First-principles data

We ran r2SCAN+rVV10 on Ni$_{8}$GaSi in P4/m and found that its formation energy is -0.25 eV atom⁻¹.

We ran GGA-PBE on Mg$_{2}$Ta$_{2}$Os$_{3}$Pt in P4$_{2}$/mcm and found that its formation energy is -0.37 eV atom⁻¹.

When MoPt2-type WPt$_{2}$ is calculated with r²SCAN, the formation energy is -0.35 eV atom⁻¹.

We ran r2SCAN+U+rVV10 on FeTiF$_{8}$ in Cmmm and found that its formation energy is -2.80 eV atom⁻¹.

When WOCl$_{2}$ in P4$_{2}$/mcm is calculated with r2SCAN+U, the formation energy is -1.36 eV atom⁻¹. Measurements on WOCl2 (phase not stated) find a formation enthalpy of -648 kJ/mol, or -1.68 eV/atom (298 K).

We ran r²SCAN on MgNbF$_{7}$ in Imma and found that its formation energy is -3.49 eV atom⁻¹.

When Zr$_{2}$Cr$_{3}$Ni in Cmcm is calculated with r2SCAN+rVV10, the formation energy is -0.02 eV atom⁻¹.

We ran r2SCAN+D4 on SbTeCl in P3m1 and found that its formation energy is -0.55 eV atom⁻¹.